First-principles data

orthorhombic MoW2Rh5 (space group #38) was studied in r2SCAN meta-GGA, where its E_f equals -0.21 eV atom⁻¹.
Within DFT (PBEsol), B2 ScZn is found to have a density of states within about 0.4 eV of the Fermi energy of 0.863 states/eV per atom and a highest Gamma-point phonon wavenumber of the calculated cell of 217.2 cm⁻¹.
Within r2SCAN meta-GGA, orthorhombic Na3H2F (space group #71) is found to have a ρ_calc of 1.900 g/cm3, a mean distance to the closest neighbouring atom of 2.339 angstrom, a unit-cell edge length a of 3.336 angstrom, a b-axis length of 4.704 angstrom, a unit-cell parameter c of 10.02 angstrom and a mean bond length between the Na site and its 6 nearest neighbours of 2.358 angstrom.
hexagonal CaPt3B (space group #187) was studied in DFT (PBEsol), where its ρ(300 K) equals 8.0 μΩ-cm.
Within r2SCAN meta-GGA, orthorhombic Sc2PdCuAl4 (space group #38) is found to have an electron-phonon coupling constant λ of 0.211 and an electron mean free path λ (300 K) of 11.81 nm.
Within r2SCAN meta-GGA, rhombohedral Cd8S6SeTe (space group #160) (uniaxial strain ε = +1% along [0001]) is found to have a mean transverse normal strain of -0.302 %.
Within optPBE-vdW, orthorhombic CrMo2Fe6Si3 (space group #71) is found to have a magnetic moment per atom of 0.46 μ_B/atom.
rhombohedral Ga3AlP2Sb2 (space group #160) was studied in DFT (PBEsol), where its Hill shear modulus equals 34.59 GPa, its Young's modulus (Voigt–Reuss–Hill average) equals 87.72 GPa, its elastic constant C11 equals 110.7 GPa, its elastic constant C12 equals 41.73 GPa, its elastic constant C13 equals 32.69 GPa and its elastic constant C33 equals 131.8 GPa.
tetragonal Na2InGaS4 (space group #82) (using the Na2InGaSe4 cell parameters) was studied in HSE06 hybrid DFT, where its calculated E_gap equals 2.94 eV.
Within HSE06+BSE, tetragonal AgAlSiSe4 (space group #82) (uniaxial strain ∥ [001]: +2%, transverse dimensions constant) is found to have a real part of the complex refractive index at 589 nm with excitonic effects of 2.831.
Within MACE-MPA-0 (machine-learned potential), rhombohedral CaSb2SnO6 (space group #146) is found to have a bulk modulus K of 42 GPa.
Within r2SCAN meta-GGA, VCrB4 (space group Pmmm) is found to have an atomic volume of 7.8 Å3/atom.
Within r2SCAN meta-GGA, monoclinic Zr2PSeS (space group #10) (remark: doubtful: it includes the strain energy of another functional's geometry) is found to have an E_mix (ref. Zr2PS2 and Zr2PSe2, both R-3m) of -0.138 meV per atom.
Ag3In3TeSe5 (space group Cm) was studied in HSE06 hybrid DFT (remark: doubtful), where its calculated E_gap equals 0.27 eV.
Within HSE06 hybrid DFT, tetragonal ordered Cd0.25Mg0.75O (space group #115) is found to have a conduction-band effective mass of 0.37 mₑ.
orthorhombic Sr2CdSb2 (space group #36) was studied in HSE06 hybrid DFT (remark: without LO-TO splitting), where its highest Γ-point phonon frequency equals 152 cm⁻¹.
monoclinic Al4N2PSb (space group #8) was studied in HSE06 hybrid DFT, where its atomic volume equals 15.4 Å3/atom.
tetragonal MgAuCu2 (space group #119) was studied in LDA+SOC (remark: doubtful: it includes the strain energy of another functional's geometry), where its E_f equals -0.22 eV atom⁻¹.
tetragonal YGa6AlN8 (space group #111) was studied in GFN1-xTB (tight binding), where its atomic volume equals 12.6 Å3/atom.
monoclinic La2AlPtGe2 (space group #7) was studied in BEEF-vdW, where its E_f equals -0.86 eV atom⁻¹.
hexagonal boron nitride (+2.4% [11-20]/[0001] shear strain) was studied in DFT-LDA, where its calculated E_gap equals 3.98 eV. Measurements on unstrained BN (hexagonal, P63/mmc) find a band gap of 5.9 eV.
HfTaV4 (space group F-43m) was studied in HSE06 hybrid DFT, where its calculated E_gap equals 0.00 eV.
Within DFT (PBEsol), GeSn9 (space group R3m) (-1.5% biaxial strain in the (0001) plane) is found to have a minimum optical phonon frequency ω_min at the Γ point (imaginary modes negative) of 25.30 cm⁻¹.
Within optB88-vdW, Lu2ScInO (space group P4/mmm) is found to have a density of states within about 0.2 eV of the Fermi energy of 0.697 states/eV per atom.